* a bilayer of GaSe-type GaInS2 (S-Ga-In-S from the bottom) on GaSe in AbbA AccA stacking, sites lettered from the bottom, anions in capitals, strained to a common lattice: rev-vdW-DF2 (remark: not checked against measurements) electrostatic potential step Δφ across the slab (vacuum above minus below) -297.2 mV
* WS₂ (6 layers, AbA CaC AbA CaC AbA BcB), stacking order: bottom → top, anions: uppercase: HSE06-D3(BJ) on r2SCAN+rVV10 geometries (remark: not checked against measurements) electrostatic potential step Δφ across the slab (vacuum above minus below) -49.3 mV, vertical 2D polarization (up is positive) -0.437 pC/m
* PtSSe (S-Pt-Se from the bottom) on PtSe₂ bilayer with the PtSe₂ layer on AbC and the PtSSe layer on BcA sites, stacking written from the bottom layer up, anion sites capitalized, lattice mismatch fully accommodated by strain: rev-vdW-DF2 (remark: not checked against measurements) electrostatic potential step Δφ across the slab (vacuum above minus below) 491.6 mV, frequency of the shearing vibration between rigid layers 11.7 1/cm, rigid-layer breathing mode frequency 28.1 1/cm
* parallel bilayer of CdI2-type ZnBr2 on ZrS2 midway between AbC AbC and AbC BcA stacking, stacking written from the bottom layer up, anion sites capitalized, lattice mismatch fully accommodated by strain: rev-vdW-DF2 (remark: not checked against measurements) electrostatic potential step Δφ across the slab (vacuum above minus below) 94.1 mV
* a bilayer of ZrSSe (Se-Zr-S from the bottom) on SnS2 in AbC CbA stacking, sites lettered from the bottom, anions in capitals, strained to a common lattice: HSE06-D3(BJ) on r2SCAN+rVV10 geometries (remark: not checked against measurements) electrostatic potential step Δφ across the slab (vacuum above minus below) -34.3 mV
* parallel bilayer of GaSe-type InS in AbbA BccB stacking, stacking order: bottom → top, anions: uppercase: r2SCAN+rVV10 (remark: not checked against measurements) electrostatic potential step Δφ across the slab (vacuum above minus below) 17.1 mV, atom-averaged electrostatic potential of the upper layer minus that of the lower layer 16.4 mV, electron transfer between the layers (positive when the upper layer gains electrons) -0.01 ×10¹² cm⁻²
* 6-layer stack of BN in Ab Ca Ab Ca Ab Bc stacking, stacking order: bottom → top, anions: uppercase: HSE06-D3(BJ) on r2SCAN+rVV10 geometries (remark: not checked against measurements) electrostatic potential step Δφ across the slab (vacuum above minus below) 117.4 mV, vertical 2D polarization (up is positive) 1.039 pC/m
* monolayer ZrSSe on monolayer ZrSe₂, Se-Zr-S from the bottom, in the stacking halfway between AbC AbC and AbC BcA, stacking written from the bottom layer up, anion sites capitalized, lattice mismatch fully accommodated by strain: optB86b-vdW (remark: not checked against measurements) electrostatic potential step Δφ across the slab (vacuum above minus below) 48.2 mV
* a bilayer of BiTeI (Te-Bi-I from the bottom) in AbC AcB stacking, sites lettered from the bottom, anions in capitals: HSE06-D3(BJ) on r2SCAN+rVV10 geometries (remark: not checked against measurements) electrostatic potential step Δφ across the slab (vacuum above minus below) -896.0 mV
* bilayer of PtSSe (S-Pt-Se from the bottom) on GaS in AbbA AbC stacking, stacking written from the bottom layer up, anion sites capitalized, lattice mismatch fully accommodated by strain: optB86b-vdW (remark: not checked against measurements) electrostatic potential step Δφ across the slab (vacuum above minus below) 639.1 mV
* a bilayer of α-In2Se3-type Ga2Te3 (fourfold side up) on α-In2Se3-type Ga2Te3 (fourfold side down) in AbBcA BaCcB stacking, sites lettered from the bottom, anions in capitals: HSE06-D3(BJ) on r2SCAN+rVV10 geometries (remark: not checked against measurements; a layer's own planes slip at some shifts, so it may keep its form only by symmetry) electrostatic potential step Δφ across the slab (vacuum above minus below) 63.8 mV
* van der Waals bilayer of WSSe in AbA BcB registry with the Se sides of its two Se-W-S layers facing each other, under +4% biaxial strain, stacking listed bottom to top, anions in uppercase: rev-vdW-DF2 (remark: not checked against measurements) electrostatic potential step Δφ across the slab (vacuum above minus below) -55.6 mV, frequency of the shearing vibration between rigid layers 16.2 1/cm, rigid-layer breathing mode frequency 27.3 1/cm, valence-band splitting Δ_v(K) between the two highest bands 67 meV, atom-averaged electrostatic potential of the upper layer minus that of the lower layer -54.5 mV
* an antiparallel bilayer of CdCl2 on SnSe2 in AbC AcB stacking, sites lettered from the bottom, anions in capitals, strained to a common lattice: optB86b-vdW (remark: not checked against measurements) electrostatic potential step Δφ across the slab (vacuum above minus below) 75.3 mV, frequency of the shearing vibration between rigid layers 15.0 1/cm, rigid-layer breathing mode frequency 29.0 1/cm
* bilayer of GaSe-type Ga2SSe (S-Ga-Ga-Se from the bottom) on GaS in AbbA AbbA stacking, stacking written from the bottom layer up, anion sites capitalized, lattice mismatch fully accommodated by strain: optB86b-vdW (remark: not checked against measurements) electrostatic potential step Δφ across the slab (vacuum above minus below) 250.1 mV
* HfSSe (Se/Hf/S, bottom to top) atop monolayer HfSe₂, AbC AcB stacking, stacking written from the bottom layer up, anion sites capitalized, lattice mismatch fully accommodated by strain: HSE06-D3(BJ) on r2SCAN+rVV10 geometries (remark: not checked against measurements) electrostatic potential step Δφ across the slab (vacuum above minus below) 115.1 mV
* an antiparallel bilayer of H-WTe2 on GaS in AbbA CbC stacking, sites lettered from the bottom, anions in capitals, strained to a common lattice: optB86b-vdW (remark: not checked against measurements) electrostatic potential step Δφ across the slab (vacuum above minus below) 14.2 mV, frequency of the shearing vibration between rigid layers 12.5 1/cm, rigid-layer breathing mode frequency 24.7 1/cm